Computed values

Formula, Symmetry, Case, Method, Remark, Result
AsTe2, P-3m1, -, DFT-LDA, -, electronic density of states near the Fermi level (within about 0.2 eV) 0.617 states/eV per atom; Fermi velocity averaged over the Fermi surface 10.02 10⁵ m/s
ScY2Si6, P6/mmm, -, LDA (VWN), doubtful, electronic density of states near the Fermi level (within about 0.2 eV) 0.593 states/eV per atom
LaCeIr2Ga6, Amm2, -1% biaxial strain in the (001) plane, HISS, -, electronic density of states near the Fermi level (within about 0.2 eV) 0.540 states/eV per atom; strain energy 1.355 meV/atom; average of the two in-plane principal stresses (tension taken as positive) -1.143 GPa
Ga2IrSc, Cmcm, external pressure of 4.5 GPa, HSE, -, electronic density of states near the Fermi level (within about 0.2 eV) 0.455 states/eV per atom
Ag3AuPt2, P4/mmm, external pressure of 3 GPa, r²SCAN+SOC, -, electronic density of states near the Fermi level (within about 0.2 eV) 0.441 states/eV per atom
InPd2Ca2, Immm, -, r²SCAN, -, electronic density of states near the Fermi level (within about 0.2 eV) 0.547 states/eV per atom; direction-averaged ω_p 5.032 eV; directionally averaged resistivity–mean free path product 13.16 10⁻¹⁶ Ω m²
MAX-phase SnHf2N, -, -, DFT-LDA, -, electronic density of states near the Fermi level (within about 0.2 eV) 0.372 states/eV per atom
PdCuS2, Pmna, on the lattice of PtCuS2, WC, -, electronic density of states near the Fermi level (within about 0.2 eV) 0.289 states/eV per atom
GaAu2Sc, Fm-3m, -, PBEsol+SOC, -, electronic density of states near the Fermi level (within about 0.2 eV) 0.424 states/eV per atom; Fermi velocity averaged over the Fermi surface 7.174 10⁵ m/s
GaFe2B2, Cmmm, -, HSE, -, electronic density of states near the Fermi level (within about 0.2 eV) 0.182 states/eV per atom; degree of spin polarisation around E_F -39.07 %; largest local spin magnetic moment μ_spin 1.889 μ_B
InZnRh2, P4/mmm, biaxially strained by +1% in the (110) plane, DFT-LDA, -, electronic density of states near the Fermi level (within about 0.2 eV) 0.339 states/eV per atom; Fermi velocity averaged over the Fermi surface 5.842 10⁵ m/s
ZnCuMg6, I4/mmm, -, r²SCAN, -, electronic density of states near the Fermi level (within about 0.2 eV) 0.349 states/eV per atom